First-principles data

[rev-vdW-DF2//r²SCAN+rVV10] amorphous Al2O3 with 7.2 OH/nm², reaction O-H* + SiHCl3 → O-SiHCl2* + HCl, lateral cell area: 1.11 nm² (remark: r2SCAN+rVV10 missed its lab check on barriers; a lower path may exist; an adduct forms first, over the path's highest saddle; one patch of a glass that a learned potential made; the slab has a lower form): transition-state energy of an earlier step on adsorption (relative to the separated reactants) = -0.30 eV